Simulation summary

tetragonal copper cadmium germanium selenide, Cl_Se, substituted fraction x = 1/16 by HISS (remark: doubtful) → calculated width of the largest electronic gap close to EF 0.793 eV [measured: undoped Cu2CdGeSe4 (α, stannite type, I-42m): band gap = 1.2 eV]
C1 Hf8 N5 in P1, #1, P_N (site 4 of 5), substituted fraction x = 1/10 by BEEF-vdW (remark: doubtful: it includes the strain energy of another functional's geometry) → substitution energy E_sub 2.50 eV
HfTaGaC in P-3m1 by PBEsol → elastic tensor component C33 293.8 GPa, elastic tensor component C44 130.5 GPa, ν (Hill average) 0.223, speed of sound (longitudinal, polycrystalline) 5.227 km/s, polycrystalline shear wave velocity 3.122 km/s, elastic-constant Debye temperature TD 418.1 K
Pd1 Sb1 Sr1 in P-6m2, #187 by TASK → calculated band gap 0.00 eV
Ni1 Si4 Ti2 Zr1 in Pm, #6 by HISS (remark: doubtful: the average over energy may be far from the value at the Fermi level itself, and can even change the other way) → density of electronic states g(E) within roughly 0.4 eV on either side of the Fermi level 0.357 states/eV per atom
cerium monoantimonide (CeSb) in Fm-3m, #225, (001) facet, 9.4 Å slab by PBEsol → WF 3.60 eV
lead sulphide (PbS) in P21/m, #11, (010) facet, 4.0 Å slab by PBEsol → surface formation energy 0.24 J/m2
Ag5 In1 Sn1 in C2/c, #15, Hg_In, substituted fraction x = 1/4 by r2SCAN → substitution energy E_sub 0.20 eV
ordered Co2FeSi0.25Ge0.75 in Pm-3m, #221 by PBEsol → mixing enthalpy with respect to Fm-3m Co2FeSi and Fm-3m Co2FeGe 1.240 meV per atom
P1 Si1 Te2 Y4 in P2/m, #10 by PET-OMat-S (machine-learned potential) → Hill-averaged shear modulus GH 40.83 GPa, isotropic Young's modulus in the Voigt–Reuss–Hill (VRH) scheme 101.4 GPa, max. Γ phonon freq. (computed cell) 303.9 cm^-1, ν (Hill average) 0.241, speed of sound (longitudinal, polycrystalline) 4.791 km/s, polycrystalline shear wave velocity 2.797 km/s
Ag2 Au4 Li3 in C2/m, #12 by HISS → V/N 16.5 Å³/atom
Co1 Ni1 Si2 V2 in P-4m2, #115, neutral Co_Si, 24-atom host supercell by PBEsol → average displacement of first-nearest-neighbor atoms away from the defect site 0.083 Å, greatest distance moved by any host atom 0.094 Å
Al2 La1 Mg1 Pt2 in P-3m1, #164, (11-20) facet, 8.8 Å slab by r2SCAN → surface formation energy 1.30 J/m2
Zn2VO4 in C2/m, (100) surface, 15.2 Å film by HSE06 → highest spin moment of any atom 0.888 μB
Hf3 S10 V2 in C2/m, #12, two-dimensional crystal, 1-layer slab by LDA (remark: doubtful: it includes the strain energy of another functional's geometry) → E_f -1.39 eV per atom
Rh1 S2 Te1 in R-3m, #166, (11-20) facet, 8.8 Å slab by GAM (remark: doubtful: it includes the strain energy of another functional's geometry) → surface formation energy 0.38 J/m2